Computed values

Formula & Symmetry & Case & Functional & Remark & Surface energy σ [J/m2] \\
\hline
PdTe₇O₁₅(110) & P1 & - & r²SCAN+rVV10 & may be polar & 0.7 \\
MgScAlHfO₆(0001) & R3 & - & r²SCAN & - & 1.5 \\
NiAs-type MnSb & P63/mmc & (10-10) surface & r²SCAN & - & 0.8 \\
NaAlTe₂(011̄1) & P3₁21 & - & r²SCAN & perhaps lowered by a distortion & 0.3 \\
SrHgSn(210) & F4̄3m & - & r²SCAN+rVV10 & - & 0.8 \\
ZrMn₂Be₃(112̄1) & P6/mmm & - & r²SCAN & - & 2.2 \\
ordered Na₀.₁₂₅Li₀.₈₇₅I(110) & Fm3̄m & - & r²SCAN & - & 0.2 \\
wurtzite LiBr & P63mc & (20-21) surface & r²SCAN & - & 0.3 \\
Hf₄Zr₃GeO₁₆(110) & I4̄m2 & - & r²SCAN & - & 1.6 \\
ZrNiSi(112) & Pnma & spin-unpolarized & r²SCAN & - & 2.2 \\
RbAu & Fm-3m & (100) surface & r²SCAN & - & 0.1 \\
V₂P(101̄0) & P6̄2m & - & r²SCAN & - & 2.3 \\